compound  symmetry  system  theory  remark  result
monoclinic HfO2(001) between TiN(111) electrodes  -  Ti atom (bonded to 4 N at 2.05 to 2.11 Å and 1 O at 2.23 Å; bonded to the added N; in the electrode's outer plane) at interstitial N (1.4 Å outside the electrode's outer plane) in a stack  r2SCAN ΔSCF  atoms' shifts narrowly missed their lab check; one small model of the interface  change in the same atom's Ti 2p binding energy on introducing the defect 0.11 eV
4H-silicon carbide  -  F_C–Ti_Si complex, 4H polytype, charge +3, on the C site with 4 Si at 1.88 to 1.90 Å and the Si site with 4 C at 1.88 to 1.89 Å, atom: Ti with 3 C at 1.96 to 2.00 Å and 1 F at 2.02 Å, part of the defect  PBEsol ΔSCF on r2SCAN geometries  such values missed their lab check, which had only other elements  Ti 2p core-level binding energy shift relative to substitutional Ti on the Si site in charge state 0 1.67 eV
monoclinic hafnium oxide  P2_1/c, No. 14  C_O–Ti_Hf complex, charge +2, on the O site with 3 Hf at 2.04 to 2.14 Å, atom: Ti with 6 O at 1.95 to 2.32 Å and 1 C at 1.98 Å, part of the defect  r2SCAN ΔSCF  such values missed their lab check, which had only other elements  Ti 2p core-level binding energy shift relative to substitutional Ti on the Hf site in charge state 0 -1.01 eV; initial-state component of the Ti 2p XPS chemical shift, referenced to titanium substituting for hafnium in the 0 charge state -1.10 eV; final-state relaxation contribution to the Ti 2p BE shift (reference: Ti on the Hf sublattice at charge 0) 0.09 eV